Simulation summary

We ran r²SCAN+rVV10 on the reaction O-AlMe2* + N2H4 → O-AlMe(NHNH2)* + CH4 (co-reactant's ligand exchange; following O-H* + AlMe3 → O-AlMe2* + CH4; the grafted Al is bonded to one O and one OH of the surface) on OH-terminated α-cristobalite SiO2(101), 4.9 single SiOH/nm² (in-plane supercell area 1.63 nm²) (remark: not checked against measurements) and found that its adsorption energy before reaction (negative if bound) is -1.11 eV, its reaction energy at the most stable site found, from separated reactants to separated products is -1.49 eV and its pre-desorption reaction energy, from separated reactants to adsorbed products is -0.75 eV.

When the reaction O-H* + AlMe3 → O-AlMe2* + CH4 (first ligand exchange) on OH- and H-passivated Si(100)-2×1 with one of each per dimer, lined up on opposite sides of the dimer row (A_cell = 1.18 nm²) is calculated with HSE06-D3(BJ)//r²SCAN+rVV10 (remark: not checked against measurements), the reactant adsorption energy (negative if bound) is -1.31 eV, the overall reaction energy ΔE (isolated reactants → isolated products) is -2.36 eV, the reaction energy from separated reactants to separated products at the most favorable site found is -2.51 eV, the pre-desorption reaction energy E_rxn (vs. separated reactants) is -2.54 eV and the ΔE for desorption of the volatile product is 0.18 eV.

We ran r²SCAN+rVV10 on the reaction SnH4(g) + H* → SnH3* + H2(g) (exchange with a surface group; the two bonds swap partners) at a surface Ge atom on H-passivated Ge(111) (in-plane supercell area 1.25 nm²) (remark: not checked against measurements) and found that its adsorption energy before reaction (negative if bound) is -0.15 eV and its reaction energy at the most stable site found, from separated reactants to separated products is -0.67 eV.

When the etch step (*Ge)(*GeH)(*Si)Si(OH) + HF(g) → (*Ge)(*GeH)SiF(OH) + *SiH (HF breaking the Si-Si back bond) on (100) surface of Si0.5Ge0.5 whose dimers each carry OH on silicon and H on germanium, on alternate sides of the row (Si site, nearest neighbors before the step: O 1.66 Å, Si 2.36 Å, Ge 2.40 Å, Ge 2.47 Å, bond broken: 2.36 Å, cell area: 1.22 nm²) is calculated with r²SCAN+rVV10 (remark: not checked against measurements; one random arrangement of the alloy), the reactant adsorption energy (negative if bound) is -0.73 eV and the ΔE (separated reactants → product) is -1.05 eV.

We ran HSE06-D3(BJ)//r²SCAN+rVV10 on the reaction N-SiCl3* + H → N-SiCl2* + HCl (ligand's removal by a hydrogen atom; following N-H* + SiCl4 → N-SiCl3* + HCl; the grafted Si is bonded to one NH of the surface) on β-Si3N4(0001) with 6.0 NH2 and 6.0 NH per nm² (1.50 nm² cell) (remark: not checked against measurements) and found that its adsorption energy before reaction (negative if bound) is -0.03 eV, its reaction energy ΔE, separated reactants → separated products is 0.27 eV, its pre-desorption reaction energy, from separated reactants to adsorbed products is 0.11 eV and its energy cost of desorbing the gaseous product from the surface is 0.16 eV.

When the reaction PH3(g) → PH2* + H* (dissociative adsorption; PH2 goes to the Si atom and H to the Sn atom) at the two atoms of one dimer (bare Si and bare Sn) on clean Si(001)-2×1 (2.36 nm² cell) is calculated with RPBE//r²SCAN+rVV10 (remark: not checked against measurements), the adsorption energy before reaction (negative if bound) is -0.80 eV, the reaction energy ΔE, separated reactants → product is -0.88 eV and the ΔE_rxn from the separated reactants to the product, at the most favourable site found is -1.09 eV.